GaN:Cd (P6₃mc) with [Cd] = 9.2×10²⁰ cm⁻³ (2.08% of Ga sites), periodic dopants in the neutral charge state, lattice vectors of the r2SCAN-relaxed undoped host, spin-orbit effects omitted
functional: DFT (r2SCAN)
remark: not checked against measurements
total magnetization per dopant atom: 0.54 μ_B
on-site magnetic moment of cadmium: 0.02 μ_B
local magnetic moment on the neighbors of Cd: 0.19 μ_B

InGaZnO4 (R3m) with Ti on 25% of the Zn sites (3.1×10²¹ cm⁻³), crystal with Ga and Zn in separate layers, periodic array of neutral dopants, at the undoped r2SCAN lattice, no spin-orbit coupling
functional: HSE06 on r2SCAN geometries
remark: not checked against measurements; dopant states pin the Fermi level, so the carrier count is an estimate
total magnetization per dopant atom: 1 μ_B
on-site magnetic moment of titanium: 0.89 μ_B
local magnetic moment on the neighbors of Ti: -0.04 μ_B

cubic SiC (3C, F-43m) with 3.12% of the carbon atoms replaced by boron (1.5×10²¹ cm⁻³), periodic dopants in the neutral charge state, lattice vectors of the r2SCAN-relaxed undoped host, spin-orbit effects omitted
functional: LAK on r2SCAN geometries
remark: not checked against measurements; its carriers are neither clearly free nor bound
total magnetization per dopant atom: 0.64 μ_B
on-site magnetic moment of boron: 0.10 μ_B
local magnetic moment on the neighbors of B: 0.06 μ_B

SnO2 (P42/mnm) with Nb on 3.12% of the Sn sites (8.6×10²⁰ cm⁻³), periodic array of neutral dopants, at the undoped r2SCAN lattice, no spin-orbit coupling
functional: TASK on r2SCAN geometries
remark: not checked against measurements; dopant states pin the Fermi level, so the carrier count is an estimate
total magnetization per dopant atom: 0.87 μ_B
on-site magnetic moment of niobium: 0.68 μ_B
local magnetic moment on the neighbors of Nb: -0.13 μ_B

β-Ga$_2$O$_3$:Mo (C2/m, [Mo] = 9.5×10²⁰ cm⁻³, on 2.5% of Ga sites), periodic supercell, dopant charge state q = 0, site next to 6 O, undoped r2SCAN cell parameters, SOC not included
functional: TASK on r2SCAN geometries
remark: not checked against measurements
total magnetization per dopant atom: 3 μ_B
on-site magnetic moment of molybdenum: 2.64 μ_B
local magnetic moment on the neighbors of Mo: -0.02 μ_B

heavily Bi-doped 4H-SiC (P6_3mc) with 2.78% substitution on the C sublattice (1.3×10²¹ cm⁻³), periodically repeated neutral dopants, h site coordinated by 4 Si, r2SCAN lattice constants of the pristine host, site symmetry 3m, no SOC
functional: TASK on r2SCAN geometries
remark: not checked against measurements; another form is close in energy, and other methods may prefer it
total magnetization per dopant atom: 0.68 μ_B
on-site magnetic moment of bismuth: 0.01 μ_B
local magnetic moment on the neighbors of Bi: 0.08 μ_B

4H polytype of SiC (P6₃mc) in which gallium occupies 1.56% of the carbon sites (7.6×10²⁰ dopants per cm³), periodically repeated neutral dopants, h site coordinated by 4 Si, r2SCAN lattice constants of the pristine host, site symmetry 3m, no SOC
functional: DFT (r2SCAN)
remark: not checked against measurements; another form is close in energy, and other methods may prefer it
total magnetization per dopant atom: 1 μ_B
on-site magnetic moment of gallium: 0.22 μ_B
local magnetic moment on the neighbors of Ga: 0.17 μ_B

R3m InGaZnO$_4$ with 11.1% of the Zn atoms replaced by W (1.4×10²¹ cm⁻³), non-SOC calculation, crystal with distinct Ga and Zn layers, ordered array of charge-neutral dopants, local symmetry C$_s$, undoped lattice constants from r2SCAN
functional: TASK on r2SCAN geometries
remark: not checked against measurements
total magnetization per dopant atom: 2.11 μ_B
on-site magnetic moment of tungsten: 1.64 μ_B
local magnetic moment on the neighbors of W: 0.02 μ_B

2H-WSe$_2$ (P63/mmc) substitutionally doped with rhenium to 6.7×10²⁰ cm⁻³ (4.17% of the tungsten sites), bulk layered crystal, periodic array of neutral dopants, at the undoped r2SCAN+rVV10 lattice, site symmetry mm2, no spin-orbit coupling
functional: r2SCAN on r2SCAN+rVV10 geometries
remark: not checked against measurements; another form is close in energy, and other methods may prefer it
total magnetization per dopant atom: 0.96 μ_B
on-site magnetic moment of rhenium: 0.44 μ_B
local magnetic moment on the neighbors of Re: 0.07 μ_B

2H-phase MoTe$_2$ (P63/mmc) with 12.5% substitution of Nb for Mo (dopant density 1.6×10²¹ cm⁻³), layered bulk, neutral dopants in a periodic supercell, undoped r2SCAN+rVV10 lattice parameters, without SOC
functional: HSE06 on r2SCAN+rVV10 geometries
remark: not checked against measurements
total magnetization per dopant atom: 0.32 μ_B
on-site magnetic moment of niobium: 0.02 μ_B
local magnetic moment on the neighbors of Nb: 0.02 μ_B

Si$_3$Ge (P-4m2) with a substitutional N concentration of 7.5×10²⁰/cm³ (2.08% of Si lattice sites), ordered alloy, periodic array of neutral dopants, site beside 4 Si, at the undoped r2SCAN lattice, site symmetry m, no spin-orbit coupling
functional: DFT (r2SCAN)
remark: not checked against measurements
total magnetization per dopant atom: 1 μ_B
on-site magnetic moment of nitrogen: 0.05 μ_B
local magnetic moment on the neighbors of N: 0.24 μ_B

Zn-site-doped ZnO (P63mc, [Mo]/([Mo]+[Zn]) = 6.25%, N_Mo = 2.6×10²¹ cm⁻³), periodic dopants in the neutral charge state, lattice vectors of the r2SCAN-relaxed undoped host, spin-orbit effects omitted
functional: HSE06 on r2SCAN geometries
remark: not checked against measurements; its carriers are neither clearly free nor bound
total magnetization per dopant atom: 3.31 μ_B
on-site magnetic moment of molybdenum: 2.46 μ_B
local magnetic moment on the neighbors of Mo: 0.15 μ_B

4H-SiC (P63mc) with Bi on 2.08% of the Si sites (1.0×10²¹ cm⁻³), periodic array of neutral dopants, site beside 4 C (quasi-cubic), at the undoped r2SCAN lattice, site symmetry 3m, no spin-orbit coupling
functional: HSE06 on r2SCAN geometries
remark: not checked against measurements; another form is close in energy, and other methods may prefer it
total magnetization per dopant atom: 0.57 μ_B
on-site magnetic moment of bismuth: 0.10 μ_B
local magnetic moment on the neighbors of Bi: 0.22 μ_B

2H-phase WSe$_2$ (P63/mmc) with 12.5% substitution of Nb for W (dopant density 2.0×10²¹ cm⁻³), layered bulk, neutral dopants in a periodic supercell, undoped r2SCAN+rVV10 lattice parameters, without SOC
functional: HSE06 on r2SCAN+rVV10 geometries
remark: not checked against measurements
total magnetization per dopant atom: 0.31 μ_B
on-site magnetic moment of niobium: 0.07 μ_B
local magnetic moment on the neighbors of Nb: 0.01 μ_B

heavily In-doped 4H-SiC (P6_3mc) with 2.08% substitution on the C sublattice (1.0×10²¹ cm⁻³), periodically repeated neutral dopants, h site coordinated by 4 Si, r2SCAN lattice constants of the pristine host, site symmetry 3m, no SOC
functional: TASK on r2SCAN geometries
remark: not checked against measurements; another form is close in energy, and other methods may prefer it
total magnetization per dopant atom: 1 μ_B
on-site magnetic moment of indium: 0.27 μ_B
local magnetic moment on the neighbors of In: 0.19 μ_B

ZnO:Mo (P6₃mc) with [Mo] = 8.8×10²⁰ cm⁻³ (2.08% of Zn sites), periodic dopants in the neutral charge state, lattice vectors of the r2SCAN-relaxed undoped host, spin-orbit effects omitted
functional: DFT (r2SCAN)
remark: not checked against measurements
total magnetization per dopant atom: 2.02 μ_B
on-site magnetic moment of molybdenum: 1.64 μ_B
local magnetic moment on the neighbors of Mo: 0.16 μ_B

heavily In-doped 4H-SiC (P6_3mc) with 2.08% substitution on the Si sublattice (1.0×10²¹ cm⁻³), periodically repeated neutral dopants, h site coordinated by 4 C, r2SCAN lattice constants of the pristine host, site symmetry 3m, no SOC
functional: LAK on r2SCAN geometries
remark: not checked against measurements; another form is close in energy, and other methods may prefer it
total magnetization per dopant atom: 0.23 μ_B
on-site magnetic moment of indium: 0.01 μ_B
local magnetic moment on the neighbors of In: 0.06 μ_B